Simulation summary

According to DFT-r2SCAN, Au₅La in P6/mmm has a La 5d orbital occupancy per atom of 2.1, a lanthanum 5d band centre (filled states only, Fermi level at zero) of -3.27 eV, a La 4f orbital occupancy per atom of 0.2, a lanthanum 4f band centre (filled states only, Fermi level at zero) of -2.81 eV, an Au 5d orbital occupancy per atom of 9.7 and a gold 5d band centre (filled states only, Fermi level at zero) of -4.77 eV.
At the DFT-r2SCAN level, CaSc2Cu9 in R-3m shows a Ca-site V_zz of 2.18 ×10²¹ V/m², a η_Q(Ca) of 0.00, an absolute value of the nuclear quadrupole coupling constant of calcium of 2.15 MHz, a highest pure quadrupole resonance frequency of calcium of 0.460 MHz, a Sc-site V_zz of 0.23 ×10²¹ V/m² and a η_Q(Sc) of 0.00.